First-principles data

crystal & symmetry & system & method & remark & result & observed \\
\hline
Zn$_{2}$GeSiN$_{4}$ & I$\bar{4}$2m & - & r2SCAN meta-GGA & - & a-axis lattice constant 4.312 Å; c 9.240 Å; D$_{calc}$ 5.558 g/cm^3; average nearest-neighbor distance ⟨d$_{NN}$⟩ 1.840 Å & - \\
Mo$_{3}$VS$_{8}$ & P$\bar{6}$m2 & at a pressure of 3 GPa & PBEsol+DMFT & - & largest long-lived d-shell local moment in the paramagnetic state 0.446 μ_B; maximum short-time (τ = 0) d-shell moment 1.808 μ_B; quasiparticle mass enhancement 1.401 & - \\
ZrRhAgSn & F$\bar{4}$3m & - & r2SCAN meta-GGA & - & near-Fermi-level density of states (DOS, window half-width ≈ 0.2 eV) 0.230 states/eV per atom; mean carrier speed at the Fermi energy 2.816 10⁵ m/s; C11 147.2 GPa; C12 152.3 GPa; C44 57.81 GPa & - \\
As$_{2}$S$_{2}$Se & R$\bar{3}$m & (0001) biaxial strain, ε = +1.5% & r2SCAN meta-GGA & - & computed band-gap energy 0.8 eV & unstrained As2S2Se (amorphous): optical gap = 2.1 eV \\
CuTi & Pm$\bar{3}$m & with the lattice vectors of CuZr & DFT (PBEsol) & doubtful & net magnetization 0.5 μ_B/atom & - \\
TaNbAu$_{6}$Zn$_{4}$ & P4/mmm & at a pressure of 5 GPa & PET-OMat-S (machine-learned potential) & - & V/N 16 Å³ per atom & - \\
AgBC$_{4}$N$_{4}$ & P$\bar{4}$3m & (001) in-plane biaxial strain of +1.6%, no out-of-plane cell relaxation & HSE06 hybrid DFT & - & onset of the high-absorption region (α ≥ 10/μm) 6.228 eV; reflectance at 589 nm 4.384 %; real refractive index (589 nm) 1.530; imaginary part of the refractive index at 589 nm 0.000; real refractive index (193 nm) 1.966; imaginary part of the refractive index at 193 nm 0.415 & - \\
Cs$_{3}$Ag$_{2}$Cl$_{3}$IBr & I$\bar{4}$m2 & - & DFT (PBEsol) & - & formation energy per atom -1.3 eV atom⁻¹ & - \\